Compound & Symmetry & System & Functional & Remark & Result \\
\hline
Fr$_2$MgF$_4$ & I4/mmm, #139 & - & HSE & - & calculated smallest direct gap 7.440 eV \\
In$_2$AlTe$_4$(101) surface & I$\bar{4}$2m, #121 & 11.3 Å thick film & GGA-PBEsol & - & work function 4.64 eV \\
UOs$_2$(10$\bar{1}$0) surface & P6$_3$/mmc, #194 & 9.3 Å thick film & PET-MAD-S 1.6 (machine-learned potential) & - & E$_{surf}$ 2.65 J/m2 \\
HfCoSi & I4/mmm & (100) surface, 9.2 Å film & HSE & - & calculated E$_g$ 0.00 eV \\
GaAl$_5$As$_3$Sb$_3$ & Pm, #6 & neutral arsenic-on-aluminum antisite (As$_\text{Al}$) (site 3 of 5), 48-atom supercell, elemental reference states & vdW-DF3-opt2 & doubtful: it includes the strain energy of another functional's geometry & formation energy E$_f$ 1.96 eV \\
ordered K$_2$PtTe$_{0.5}$Se$_{1.5}$ & Cm, #8 & - & PET-OMAD-S (machine-learned potential) & - & volume 27.8 Å3/atom \\
YSc2Ni3 & - & (110) film, about 9 Å thick & r²SCAN & - & work function 3.33 eV \\
Ba5Sb4 & Cmce & (001) surface, 18.0 Å film & sX-LDA & - & calculated smallest direct gap 0.779 eV \\
BaAg$_4$Zn$_4$(001) surface & I4/m, #87 & 9.1 Å thick film & r²SCAN & - & work function 4.25 eV \\
Mg4Au3In & R-3m & Mn substituting for Mg (next to 5 Au, 3 In and 6 Mg), 25% Mn & r²SCAN & - & lattice parameter a 4.662 Å; c-axis length 23.03 Å; mean dopant–neighbour distance over the 14 closest atoms 3.063 Å; atomic volume change ΔΩ/Ω$_0$ -2.537 % \\
Zr$_5$ScNbRh$_5$ & P1, #1 & dopants far apart & HSE & - & electronic density of states near the Fermi level (within about 0.4 eV) 0.490 states/eV per atom \\
HfO2 & Pca21 & Sn substituting for Hf, 1 in 8 & r2SCAN+rVV10 & - & energy of substitution 6.15 eV \\
Pb$_3$CdSSe$_3$ & - & neutral selenium-on-sulfur antisite (Se$_\text{S}$) in a sheet, 32-site supercell & DFT-LDA & doubtful & valence band maximum below the vacuum level 4.91 eV \\
α-Ga$_2$O$_3$(11$\bar{2}$0) surface & - & 5.0 Å thick film & HSE & - & E$_{surf}$ 1.46 J/m2 \\
MgAg$_2$SnSe$_4$ & I$\bar{4}$, #82 & cadmium substitutional on silver (Cd$_\text{Ag}$) (site 2 of 2), 1 out of 8 & HSE & - & calculated widest DOS gap near the Fermi level E$_F$ 1.038 eV; calculated electronic gap between occupied and empty levels 0.000 eV \\
AuAgCuIn & P3m1 & (11-20) surface, 6.0 Å film & GGA-PBEsol & - & E$_{surf}$ 0.81 J/m2 \\
NbMoCN & P$\bar{6}$m2, #187 & neutral carbon-on-nitrogen antisite (C$_\text{N}$), 32-atom supercell, elemental reference states & PET-MAD-S 1.6 (machine-learned potential) & - & formation energy E$_f$ 1.19 eV \\
PtZn$_7$ & Fm$\bar{3}$m, #225 & - & r²SCAN & - & formation energy per atom -0.17 eV per atom \\
LaIr$_2$GeP & Cmme, #67 & silicon substitutional on germanium (Si$_\text{Ge}$), 1 out of 6 & optB86b-vdW & doubtful: it includes the strain energy of another functional's geometry & energy of substitution -0.46 eV \\
YRh$_2$NiB & P2/m, #10 & gallium substitutional on boron (Ga$_\text{B}$), 1 out of 6 & SOGGA & doubtful: it includes the strain energy of another functional's geometry & energy of substitution 2.31 eV \\
WCo$_5$Pt$_6$ & Cmmm, #65 & - & r²SCAN & - & volume 13.7 Å3/atom \\
Rb$_3$RhF$_6$ & P$\bar{1}$, #2 & titanium substitutional on rhodium (Ti$_\text{Rh}$), 1 out of 4 & r²SCAN & - & net μ$_{spin}$ per cell 1 Bohr magnetons; largest local spin magnetic moment μ$_{spin}$ 0.748 Bohr magnetons \\
NiPd$_3$Au$_3$In$_2$ & Cm, #8 & - & MACE-MPA-0 (machine-learned potential) & - & volume 16.8 Å3/atom \\
Hf2Ir & I4/mmm & (100) surface, 4.9 Å film & SG4 & - & work function 3.97 eV \\
La$_6$C$_2$BiSb & Fm$\bar{3}$m, #225 & - & r2SCAN+SOC & - & formation energy per atom -0.69 eV per atom \\
Ba$_5$CaO$_6$ & C2/m, #12 & - & r²SCAN & - & volume 20.0 Å3/atom \\
ordered In$_{0.25}$Ga$_{0.75}$S & R3m, #160 & neutral indium-on-sulfur antisite (In$_\text{S}$) (site 2 of 4), 32-site supercell & r²SCAN & doubtful & calculated widest DOS gap near the Fermi level E$_F$ 0.375 eV \\
Ca2Au2PSb & P3m1 & (11-20) surface, 4.4 Å film & GGA-PBEsol & - & average distance from each atom to its closest neighbor 2.645 Å; slab thickness between the outermost nuclei 3.802 Å; shortest nearest-neighbor distance 2.477 Å \\
ZrMoSi & Pnma & - & SCAN+rVV10 & doubtful: it includes the strain energy of another functional's geometry & formation energy per atom -0.75 eV per atom \\
BaIrPdIn$_2$ & P4/nmm, #129 & - & HSE & - & calculated E$_g$ 0.00 eV \\
LaCrS3 & Pnma & (010) surface, 7.5 Å film & HSE & - & magnetic moment 0.60 μB/atom \\
B5PAs3Sb & R3m & (11-20) surface, 3.4 Å film & PET-OMat-S (machine-learned potential) & - & E$_{surf}$ 0.97 J/m2 \\